First-principles data

LAK + Landauer transport predicts that Cl at the hcp Ru Σ7(0001) twist boundary (substituting for Ru, 0.75 solute atoms per nm²) (remark: the same calculation in r2SCAN missed its lab check on pure metals' clean boundaries; may not be converged) has a specific resistance added to the clean boundary's of -0.025 fΩ m², a specific resistance of 0.609 fΩ m², a mean electron reflection probability of 50.8 % and a Landauer conductance per area of 0.8338 ×10¹⁵ S/m².
HSE06 on r²SCAN geometries gives hexagonal GaN (P63mc) with As substituting for 6.25% of the N atoms (2.7×10²¹ cm⁻³) (periodic array of neutral dopants, at the undoped r2SCAN lattice, no spin-orbit coupling) (remark: not checked against measurements; the valence band edge is ill-defined) a shift on doping of the lowest level into which the valence band edge splits of -0.242 eV, a spectral weight of the lowest level into which the valence band edge splits of 62 %, a shift on doping of the second-lowest level into which the valence band edge splits of 1.307 eV and a spectral weight of the second-lowest level into which the valence band edge splits of 28 %.
PBEsol on r²SCAN geometries gives titanium-site beryllium (Be_Ti) in titanium diboride in P6/mmm (remark: not checked against measurements; may not be converged with the cell's size) a solution energy (against bulk Be and bulk Ti) of 4.43 eV.
ωB97X-D3(BJ) gives the transition state (TS) of Si(OCH3)3(CH2CH2CH3)(g) + cyclo[NHSiH2NHSiH2](g) → Si(OCH3)2(CH2CH2CH3)(NHSiH2NHSiH2OCH3)(g) (singlet path, step 1 of 2; second reactant: a molecular model of a silazane ring of two Si; surface modeled: silicon nitride) a magnitude of the imaginary frequency of 108 cm-1 and a total Hirshfeld charge on the first reactant's atoms of 0.07 e.
r2SCAN predicts that a Zn atom (bonded to 5 O; 3.46 Å from the defect) at an O vacancy (charge +2; the missing O was bonded to 2 In and 1 Zn; nearest metals In at 2.3 Å, In at 2.5 Å, Zn at 2.8 Å, Ga at 2.9 Å and Ga at 3.0 Å) in amorphous oxide with a metal composition of In:Ga:Zn = 2:1:3 (remark: not checked against measurements; a learned potential made the glass; without the cell's charged background, about 0.2 eV higher per unit of positive charge; with the core hole its sign may differ) has an initial-state Zn 1s binding-energy shift (relative to its element's mean in the defect-free film) of -0.31 eV and an initial-state Zn 1s binding-energy shift (relative to the same atom without the defect) of -0.03 eV.
CCSD(T) with measured sublimation enthalpies gives the reaction Ni(tmeda)Cl2(g) + HCOOH(g) → Ni(s) + tmeda(g) + CO2(g) + 2 HCl(g) (tmeda: tetramethylethylenediamine) a reaction enthalpy at 298 K of 1.35 eV.
RPBE//r²SCAN+rVV10 predicts that the reaction O-H* + SiH(NMe2)3 → O-SiH(NMe2)2* + HNMe2 (first ligand exchange) on hydroxylated monoclinic ZrO2(-111) with 2.3 terminal OH, 2.3 bridging OH and 2.3 H2O per nm² (1.33 nm² cell) (remark: not checked against measurements) has an adsorption energy before reaction (negative if bound) of 0.62 eV, a reaction energy (from the separated reactants to the separated products) of -0.21 eV, a reaction energy (from the separated reactants to the separated products, at the best site found) of 0.01 eV, a reaction energy (from the separated reactants to the adsorbed products, before desorption) of 0.11 eV and a desorption energy of the gaseous product of -0.32 eV.
HSE06 ΔSCF on r²SCAN geometries predicts that Te on As's site in CuAu-I ordered InGaAs2 in P-4m2 (In and Ga in alternate (001) planes (the real alloy is mostly random), charge +1, atom: Ga with 3 As at 2.44 to 2.45 Å and 1 Te at 2.73 Å, 2.7 Å from the defect) (remark: such values missed their lab check, which had only other elements; one k-point can split like atoms by about 0.3 eV) has a core-level Ga 2p binding-energy shift (relative to the perfect crystal) of 0.45 eV.
r²SCAN+rVV10 predicts that a single Fe adatom on suspended graphene with a tetravacancy made by removing one C atom and its three neighbours, each of its 6 edge atoms terminated by one H (at the transition state for passing through) has a distance from the sheet's mid-plane of 0.45 Å, a Hirshfeld moment of Fe of 2.41 μB and a shortest Fe-H distance of 1.91 Å.
HSE06 on r²SCAN geometries predicts that an O atom (bonded to 2 In and 1 Ga; 2.65 Å from the defect) at interstitial H (charge +1; as a hydroxyl; nearest metals Ga at 2.3 Å, In at 2.5 Å, In at 2.5 Å, Ga at 2.6 Å and Ga at 2.8 Å) in amorphous oxide with a metal composition of In:Ga:Zn = 1:4:1 (remark: such values missed their lab check; a learned potential made the glass) has a quadrupole coupling C_Q of ¹⁷O of 5.02 MHz.
HSE06-D3(BJ) gives the band of the Hf-O stretch of O bonded to Hf and O (mixed with the bend of OH bonded to Hf and Si; 2 modes per cell) at the reacting site after the step O-HfCl3* + H2O2 → O-HfCl2(OOH)* + HCl (earlier: HfCl4 binds at O-H and loses Cl as HCl) on α-cristobalite SiO2(101) with 4.9 single silanols per nm² (1.6 nm² cell) (remark: not checked against measurements; the product may have lower forms; less sure, as it couples to atoms that were held) an infrared intensity (per cell, field normal to the surface) of 4.3 km/mol.
PBEsol predicts that hafnium-site copper (Cu_Hf) in monoclinic hafnia (charge -2, 1 unpaired electron, Cu relaxed off the site) has an on-site force constant of Cu (softest direction) of 4.1 eV/Å², an on-site force constant of Cu (intermediate direction) of 14.5 eV/Å² and an on-site force constant of Cu (stiffest direction) of 19.4 eV/Å².